Formula  Theory  Remark  Change in the total magnetic moment of the slab [μ_B]
stepped Ru(10-15) with one Ru atom at a depth of 0.8 Å replaced by Mn  rev-vdW-DF2  its moment differs between functionals, so its structure may too  2.1